DFT results

- NaAlAsI (Fmmm), under biaxial strain of +1% in the (010) plane: DFT (PBE) strain-induced change in total energy 0.711 meV atom⁻¹, direction-averaged in-plane stress σ_ip (positive for tension) 0.508 GPa
- Cs2SnI6 double perovskite, -2% axial strain in the [001] direction: PET-OMAD-S+D3(BJ) (machine-learned potential) strain-induced change in total energy 0.715 meV atom⁻¹, σ (uniaxial, tension positive) -0.296 GPa
- FeCo2NiB4 (Pm), -3% biaxial strain in the (100) plane: MACE-MPA-0 (machine-learned potential) strain-induced change in total energy 20.94 meV atom⁻¹, direction-averaged in-plane stress σ_ip (positive for tension) -14.77 GPa
- FeCoF4 (Cmmm), -2.4% uniaxial strain along [010], other dimensions held: SevenNet-0 (machine-learned potential) strain-induced change in total energy 3.617 meV atom⁻¹, σ (uniaxial, tension positive) -3.957 GPa